{"compound": "copper scandium oxide (CuScO2)", "space_group": "P3m1", "system": "on the lattice of CuGaO2", "method": "LDA", "remark": "doubtful", "electronic density of states near the Fermi level (within about 0.2 eV) [states/eV per atom]": 0.170}